Calculated properties

| Compound | Symmetry | Theory | Calculated band gap [eV] |
|---|---|---|---|
| PSbZr2 | P6_3/mmc, no. 194 | r2SCAN | 0.00 |